Q: What does HSE06 give for Rb2PuO2Cl4 (C2/m) (+1.6% biaxial strain in the (001) plane)?
A: The largest spin moment on one atom is 2.251 μB.

Task: estimate the HISS result for IrCuO4 (Cmmm).
Answer: largest spin moment on one atom 1.139 μB